First-principles data

compound & symmetry & method & result \\
\hline
CNSn$_{2}$Zr$_{4}$ & P$\bar{3}$m1, #164 & r2SCAN & incompressibility 143 GPa \\
Li$_{3}$S$_{4}$U & I4/mmm, #139 & r2SCAN & ΔE$_{f}$ -1.58 eV per atom \\
NiNpF6 & Fm-3m & r²SCAN+U & convex hull distance ΔE$_{hull}$ 53 meV atom⁻¹; mass density 4.71 g cm⁻³ \\
CoGa$_{5}$ & I4/mcm, #140 & r2SCAN & CIELAB lightness 84; redness (a*) 1; b* 2; chroma C* 2 \\
Fe$_{8}$GaGe$_{2}$ & Immm, #71 & r2SCAN & ΔE$_{f}$ 0.01 eV per atom \\
C$_{18}$H$_{16}$BrN & P$\bar{1}$, #2 & r²SCAN+rVV10 & modulus of rigidity 3.6 GPa; Young modulus 9.7 GPa; Poisson's ratio σ 0.36; mass density 1.62 g cm⁻³; B 11.0 GPa; universal anisotropy factor A$_{U}$ 1.9 \\
AgSeS5 & P-1 & r²SCAN+rVV10 shifted to the HSE06 gap & calculated E$_{onset}$ − E$_{g}$ 0.01 eV; lowest photon energy with direct absorption coefficient α$_{dir}$ ≥ 10 μm⁻¹ 1.02 eV; direct absorption coefficient at 589 nm 8.1 per μm; ideal solar cell efficiency for a 0.5 μm thick absorber with direct absorption only 30.3 % \\
HgNpS$_{2}$ & P$\bar{3}$m1, #164 & HSE06 & calculated band-gap energy 1.08 eV \\
Mn2Al4Si5O18 & Cccm & HSE06 & highest Mn on-site moment magnitude within atom-centered spheres 4.32 Bohr magnetons \\
ThPu2Se3 & C2/m & r²SCAN+rVV10 & volume 25.3 Å3/atom \\
AlRhRuY$_{2}$ & Imm2, #44 & r2SCAN & volume 20.0 Å3/atom \\
AgCuLa$_{2}$ & P4/mmm, #123 & r2SCAN & C11 73.9 GPa; C12 49.8 GPa; C13 43.0 GPa; C33 59.9 GPa; C44 22.0 GPa; C66 18.8 GPa \\
CsF$_{5}$MgPd & Imma, #74 & r²SCAN shifted to the HSE06 gap & zero-frequency electronic refractive index 1.57; high-frequency dielectric constant ε$_{∞}$ 2.46; real refractive index (589 nm) 1.58; long-wavelength birefringence 0.032; birefringence Δn at 589 nm 0.035; Abbe number (ν$_{d}$) 48 \\
HO$_{5}$RbSi$_{2}$ & Pna2$_{1}$, #33 & r2SCAN & convex hull distance ΔE$_{hull}$ 0.0 meV atom⁻¹; cohesive energy 5.54 eV per atom; mass density 2.90 g cm⁻³ \\
FrTl4F5 & C2/m & r²SCAN+SOC & VB spin splitting 0.00 meV; α (VB spin splitting) 0.00 eV Å; spin-orbit-induced spin splitting in the conduction band 0.00 meV; conduction-band spin-splitting constant α 0.00 eV Å \\
Ni$_{2}$SbSe$_{3}$ & R$\bar{3}$m, #166 & r²SCAN+rVV10 & Fermi-level DOS projected onto Ni 3d orbitals (per eV per Ni atom) 0.44; Fermi-level DOS projected onto Sb 5s orbitals (per eV per Sb atom) 0.020; Fermi-level DOS projected onto Sb 5p orbitals (per eV per Sb atom) 0.63; Fermi-level DOS projected onto Se 4p orbitals (per eV per Se atom) 0.35 \\
Au$_{3}$Cu$_{3}$Pd & R$\bar{3}$, #148 & r2SCAN & g(E$_{F}$) 0.29 per eV per atom \\
BKO$_{8}$P$_{2}$Zn & C2/c, #15 & r2SCAN & C44 28.6 GPa; C55 21.6 GPa; C66 13.3 GPa; C15 4.4 GPa; C25 -11.5 GPa; C35 1.5 GPa \\
CLaMn$_{2}$Si$_{2}$Y & Cm, #8 & r2SCAN & average atomic basin volume of lanthanum from Bader analysis 20.8 Å3; average atomic basin volume of yttrium from Bader analysis 15.5 Å3; average atomic basin volume of manganese from Bader analysis 13.4 Å3; average atomic basin volume of silicon from Bader analysis 22.8 Å3; average atomic basin volume of carbon from Bader analysis 15.2 Å3 \\
Ge$_{6}$SnTe$_{8}$ & R$\bar{3}$, #148 & HSE06 & calculated minimum direct energy gap 0.50 eV; calculated energy gap including spin-orbit interaction 0.23 eV; calculated smallest direct gap including spin–orbit coupling (SOC) 0.46 eV \\
Cu$_{3}$O$_{8}$Pb$_{2}$SmSr$_{2}$ & P4/mmm, #123 & r2SCAN & effective mass of holes in the a–b plane 0.40 m_e \\
Ti3O & P-31c & r2SCAN & Ti 3d orbital occupancy per atom 2.8; centroid of the occupied Ti 3d PDOS (E$_{F}$ = 0) -1.48 eV; O 2p orbital occupancy per atom 4.9; centroid of the occupied O 2p PDOS (E$_{F}$ = 0) -7.43 eV \\
In$_{4}$IrNiY$_{2}$ & Amm2, #38 & r2SCAN & principal EFG component V$_{zz}$ at the Ni site 1.94 ×10²¹ V/m²; quadrupole asymmetry parameter for nickel 0.80; Ni quadrupolar coupling magnitude 7.60 MHz; highest nuclear quadrupole resonance frequency of nickel 4.18 MHz \\
RbCrIO6 & C2 & r2SCAN & unsigned on-site spin magnetic moment (Cr, w/ SOC) 1.62 Bohr magnetons \\